Calculated properties

crystal	symmetry	method	remark	ΔE (vs. R-3m phase) [meV atom⁻¹]
CaSi2	Fm-3m	TPSS	doubtful: it includes the strain energy of another functional's geometry	872.1